{"formula": "Sm3WO6Cl3", "sg": "P63/m, #176", "xc": "HSE06", "remark": "4f levels left out", "calculated Eg (direct) [eV]": 4.35, "calculated band gap with SOC [eV]": 4.31}